Within r2SCAN, for the best-conducting or the mean polarisation, Sr2Nd4Y2Bi4O6Te in I4mm, tetragonal is found to have an energy of the lowest plasmon for the best-conducting or the mean polarisation of 2.08 eV.
Within r2SCAN, for the best-conducting or the mean polarisation, NaAl4W3Re4O27 in Pmc21, orthorhombic (wavelength: 633, thickness: 10) is found to have an energy of the lowest plasmon for the best-conducting or the mean polarisation of 1.94 eV.
Rb3Cu5Se5 in C2221 (wavelength: 633, thickness: 10) was studied in r2SCAN+rVV10, for the best-conducting or the mean polarisation, where its energy of the lowest plasmon for the best-conducting or the mean polarisation equals 1.88 eV.
Co2Ti10N5I3 in P-4m2, tetragonal (wavelength: 555, thickness: 200) was studied in r2SCAN, for the best-conducting or the mean polarisation (remark: above a zero of ε1 at 1.93 eV that is too damped to count), where its energy of the lowest plasmon for the best-conducting or the mean polarisation equals 15.66 eV.
Zr4AlC3 in P63/mmc, hexagonal was studied in r2SCAN+rVV10, for the best-conducting or the mean polarisation (remark: above a zero of ε1 at 0.97 eV that is too damped to count), where its energy of the lowest plasmon for the best-conducting or the mean polarisation equals 16.73 eV.
TmMgS2 in Fd-3m was studied in r2SCAN, for the best-conducting or the mean polarisation (remark: above a zero of ε1 at 1.79 eV that is too damped to count), where its energy of the lowest plasmon for the best-conducting or the mean polarisation equals 18.79 eV.
Cs2Au6Br in P-3 (wavelength: 633, thickness: 10) was studied in r2SCAN, for the best-conducting or the mean polarisation, where its energy of the lowest plasmon for the best-conducting or the mean polarisation equals 3.85 eV.
Within r2SCAN, for the best-conducting or the mean polarisation, La2AlI3 in P-6m2, hexagonal (remark: above a zero of ε1 at 0.54 eV that is too damped to count) is found to have an energy of the lowest plasmon for the best-conducting or the mean polarisation of 14.35 eV.
Ho3AsSeS in Imm2, orthorhombic was studied in r2SCAN+rVV10, for the best-conducting or the mean polarisation, where its energy of the lowest plasmon for the best-conducting or the mean polarisation equals 2.07 eV.
Li4MgZr15N20 in I4/m, tetragonal was studied in r2SCAN, for the best-conducting or the mean polarisation, where its energy of the lowest plasmon for the best-conducting or the mean polarisation equals 1.92 eV.
Within r2SCAN+rVV10, for the best-conducting or the mean polarisation, CuAlOTe in P4/nmm, tetragonal (remark: above a zero of ε1 at 1.95 eV that is too damped to count) is found to have an energy of the lowest plasmon for the best-conducting or the mean polarisation of 11.94 eV.
Sr4V3O10 in I4/mmm, tetragonal was studied in r2SCAN, for the best-conducting or the mean polarisation, where its energy of the lowest plasmon for the best-conducting or the mean polarisation equals 1.32 eV.